| Crystal | Space group | Case | Functional | Remark | Result |
|---|---|---|---|---|---|
| monoclinic hafnia | - | H–Ca defect pair (Hᵢ–Ca_Hf), net spin 1 μB at charge 0 and 0 μB at charge -1 | hybrid DFT (HSE06) | one charge is never the lowest (negative U); from an extrapolated curve; such barriers missed their lab check, and real ones can be far lower | electron capture barrier from Marcus theory (initial charge state 0) 2.36 eV |
| H-containing amorphous SiBCN (8 at.% H, simulated as Si₂₈B₂₄N₅₄C₈H₁₀) | - | reaction B-N + HBr → B-Br + H-N of one molecule with one B-N bond, at one 1.44 Å bond picked as typical, with the attacked B bonded to 2 N and 1 C, and the leaving N to 2 B and 1 Si at angles of 98° and 129° to the bond | r²SCAN on r²SCAN+rVV10 geometries | the same calculation in r2SCAN+rVV10 missed its lab check on reaction energies; the glass is a bond-switching model; this glass's gap and easiest reactions may be those of defects; the attacked bond doesn't fully break | overall reaction energy from the free gas molecule and guest-free glass to the product (negative if downhill) 0.92 eV |
| BH₂* → BH* + H* on Pt(111) | - | - | harmonic transition-state theory on rev-vdW-DF2 | this method missed its lab check on barriers; no saddle was found on the path | log10(k1/s⁻¹), forward step, T = 200 °C 13.0; log10(k1/s⁻¹), forward step, T = 300 °C 13.1; log10(k1/s⁻¹), forward step, T = 400 °C 13.1; log10 kb (s⁻¹ per site, unit coverages) at 300 °C 6.5 |
| amorphous InGaZnO_x (In/Ga/Zn molar ratio 1/4/1) | - | O atom (neighbours Ga at 1.86 Å (which has 5 O), Zn at 1.96 Å (4 O), Ga at 1.98 Å (5 O), Ga at 2.22 Å (4 O); 2.44 Å from the defect) at interstitial H (charge -1; as H on metal; nearest metals Ga at 1.6 Å, Zn at 2.4 Å, Ga at 2.8 Å, Zn at 2.9 Å and Ga at 3.0 Å) | DFT (r2SCAN) | not checked against measurements; a learned potential made the glass; usually not the lowest form at this charge; without the cell's charged background, about 0.2 eV higher per unit of positive charge; with the core hole its sign may differ | initial-state chemical shift of the O 1s binding energy from its mean in the defect-free film 0.03 eV; ΔEB(O 1s, initial state) with respect to the same site in the defect-free cell -0.57 eV |
| O_i near the a-La₂O₃/a-SiO₂ interface | - | 4.4 Å into the amorphous La2O3 from interface 1, bonded to 2 La + 1 Si at charge +2, bonded to 2 La + 1 Si at charge -2, Fermi level at the VBM of amorphous La2O3, against O2 molecules | HISS | one site in one model; includes a wider rearrangement of the stack; the defect moves or rebonds away from this site; its depth differs with its charge; not checked against measurements | E_form(q = -2) 4.20 eV |
| amorphous Ga2O3 | - | reaction Ga-O + NH3 → Ga-NH2 + H-O of one molecule with one Ga-O bond, at one 2.01 Å bond picked as typical, with the attacked Ga bonded to 6 O, and the leaving O to 3 Ga at angles of 112° and 136° to the bond | transition-state theory on r²SCAN+rVV10 | not checked against measurements; a learned potential made the glass; other bonds change too; the search is unsure in glasses with a metal; rough, as the saddle's unstable mode wasn't resolved; a higher saddle may lie on the way; no tunnelling or back reaction | log10 rate coefficient (s⁻¹, molecule already at the bond, 400 °C) 6.3; log10 rate coefficient (s⁻¹, molecule already at the bond, 900 °C) 9.1 |
| gallium(III) nitride | - | vacancy–Mn defect pair (Va_Ga–Mn_Ga), charge +2, spin 5/2, about Cs symmetry, nucleus: Ga with 4 N at 1.93 to 1.95 Å, 5.17 Å from the atom with the most spin | PBEsol on HSE06 geometries | a state with opposed spins is lower; the ground state is unsure; not a gapped ground state in this method | CQ(⁶⁹Ga) 9.57 MHz; local spin population from Voronoi analysis -0.001 electrons |
| diamond-cubic Ge | Fd-3m | Nb on Ge's site, at the measured lattice, charge -1, spin 1, about Td symmetry, nucleus: Ge with 4 Ge at 2.44 to 2.45 Å, 4.04 Å from the atom with the most spin, mean of 12 alike | r²SCAN on HSE06 geometries | a mean over unlike nuclei or directions | local spin population from Voronoi analysis 0.015 electrons |
| (101)-oriented alpha-cristobalite SiO₂ with 4.9 Q3 Si-OH surface sites per nm² | - | band of the Si-O stretch of OH bonded to Si (mixed with the motion of the slab's own bonds; one mode per cell) at the reacting site after the step O-HfBr3* + H2S → O-HfBr2(SH)* + HBr (earlier: HfBr4 binds at O-H and loses Br as HBr), 1.6 nm² cell | rev-vdW-DF2 | such values missed their lab check in r2SCAN+rVV10; the product may have lower forms | ω_harm 920 cm^-1 |
| bare (110) surface of RuAl | - | ordered monolayer of the thiol C6H5F9S (R-SH → RS* + ½ H2, R = 1H,1H,2H,2H-perfluorohexyl), 2.28 molecules per nm², 2 per cell | optB88-vdW on rev-vdW-DF2 geometries | this kind of calculation missed its lab check; r2SCAN+rVV10's magnetism here may be an artefact; such changes were mostly too negative; noisy by about 0.05 eV | work function shift ΔΦ on coating 0.00 eV |
| gas-phase formation of WBr₃I₂ and HBr from WBr₄I and HI by protonolysis | - | - | transition-state theory with Eckart tunneling on r²SCAN-D4//ωB97X-D3(BJ) | the same calculation in ωB97M-V missed its lab check on rates; strong spin-orbit coupling is left out | decadic logarithm of the reaction rate constant in cm³ per molecule per second at 100 °C in the high-pressure limit -15.7; decadic logarithm of the reaction rate constant in cm³ per molecule per second at 200 °C in the high-pressure limit -15.3; decadic logarithm of the reaction rate constant in cm³ per molecule per second at 300 °C in the high-pressure limit -15.0; decadic logarithm of the reaction rate constant in cm³ per molecule per second at 400 °C in the high-pressure limit -14.8 |
| CH₃N(CH₃)CH₂CH₂N adsorbed on the (101̄1) facet of Ni₂Al₃ with Al as the terminating layer | - | - | rev-vdW-DF2 | - | Bader charge on the adsorbate (net) -1.78 e; ΔΦ upon adsorption (1 adsorbate per 1.21 nm²) -0.87 eV; highest adsorbate normal-mode frequency (harmonic approximation) 3024 cm^-1 |
| β-Si₃N₄(0001) with 6.0 surface OH and 6.0 surface NH species per square nanometre | - | reaction O-H* + ZnEt2 → O-ZnEt* + C2H6 (first ligand exchange), 1.50 nm² cell | HSE06-D3(BJ)//r²SCAN+rVV10 | r2SCAN+rVV10 missed its lab check on barriers | activation energy from the adsorbed state 0.79 eV; ETS relative to separated reactants 0.16 eV; energy barrier of the reverse surface reaction, from adsorbed products 1.79 eV; effective energy barrier including the desorption step (largest climb from any state to any later state) 0.79 eV |
| amorphous Ta2O5 with 4.7 OH per nm² | - | N atom (in C7H12NOZr; bonded to 2 C and Zr) of the adsorbed product of the step O-Zr(C5H5)(NMe2)2* + H2O → O-Zr(C5H5)(NMe2)(OH)* + HNMe2 (earlier: ZrCp(NMe2)3 binds at O-H and loses NMe2 as HNMe2), coverage 0.79 per nm² | HSE06 ΔSCF on r²SCAN+rVV10 geometries | not checked against measurements; one small patch, and a learned potential made the glass; the surface is metastable, as it has a lower form; the product may have lower forms | N 1s core-level binding-energy shift relative to N bonded to 2 C and Zr in gaseous ZrCp(NMe2)3, averaged over 3 such atoms -0.17 eV |
| intermediate formed when GeH₄ oxidatively adds to W(CO)₅ in the gas phase to afford WH(GeH₃)(CO)₅ | - | singlet, with both the old and the new bonds | ωB97M-V//ωB97X-D3(BJ) | not checked against measurements | relative enthalpy at 298 K (vs. separated reactants) -96.3 kJ/mol |
| gas-phase reaction HfCpCl3 + Si(OCH3)(OSiH3)3 → Hf(CH3O)Cl3 + Si(OSiH3)3(cyclo[CHCHCHCHCH]) | - | second reactant: a molecular model of a methoxy group; surface modeled: silica | PBE0-D3(BJ)//ωB97X-D3(BJ) | not checked against measurements; another of the model's groups binds in the highest saddle, which may lie too low | enthalpy barrier at 298 K with respect to the free reactants on the singlet potential energy surface 116.2 kJ/mol |